r2SCAN meta-GGA run on NbP3O9 (space group Cc, #9) finished: mean spins with what they induce (Nb) = 2 μB
HSE06 hybrid DFT run on LaTiTeO6 (space group P312) finished: sizes of the largest moments within atomic spheres (Ti) = 0.17 μB, sizes of the largest moments within atomic spheres (Te) = 0.12 μB